crystal & symmetry & method & result \\
\hline
MgZrN2 & I41/amd, tetragonal & HSE06 & calculated band gap Eg 1.59 eV \\
TmCuO2 & P63/mmc & r²SCAN & density ρ 7.55 g/cm3; decomposition energy (negative if stable) 25 meV/atom \\
Cs2BaTe2 & P-3m1, trigonal & r²SCAN+rVV10 & density ρ 4.44 g/cm3; decomposition energy (negative if stable) 111 meV/atom; cohesive energy 3.25 eV/atom \\
Cu3Cd2Ge & P4132, cubic & r²SCAN & density ρ 8.93 g/cm3; decomposition energy (negative if stable) 22 meV/atom; cohesive energy 2.94 eV/atom; Fermi-level density of states 0.23 per eV per atom \\